First-principles data

Within r2SCAN, Ru1 Sn2 in Cmce is found to have a formation energy of -0.05 eV/atom. K4 Mg1 P14 in C2/c was studied in r2SCAN, where its formation energy equals -0.43 eV/atom. Be2 C1 Ga1 Ta3 in Fd-3m was studied in PBEsol, where its formation energy equals -0.41 eV/atom. Within r2SCAN+rVV10, Bi1 Sc1 Te3 in R3m is found to have a formation energy of -0.83 eV/atom. Within r2SCAN+rVV10, Bi2 Sb2 Sn1 in P3m1 is found to have a formation energy of 0.02 eV/atom. Within r2SCAN+rVV10, Cu2CdSiTe2Se2 in Fmm2 is found to have a formation energy of -0.31 eV/atom. Within r2SCAN, Pt3 Sb4 Zr3 in I-43d is found to have a formation energy of -0.91 eV/atom. Within r2SCAN, Mn1 Ni3 Sb3 Ti2 in C2 is found to have a formation energy of -0.55 eV/atom. Within r2SCAN, B10 Mg7 Si2 in Pmn21 is found to have a formation energy of -0.12 eV/atom. Ba1 Ni3 O6 in C2/m was studied in r2SCAN, where its formation energy equals -1.50 eV/atom. In experiments on Al2 O6 Sr3 (Pa-3), the formation enthalpy is -3.3398 eV/atom (298 K). Within HSE06, Al2 O6 Sr3 in P21/c is found to have a formation energy of -3.03 eV/atom. Sn3Sb2Te2 in R-3m was studied in r2SCAN, where its formation energy equals -0.07 eV/atom.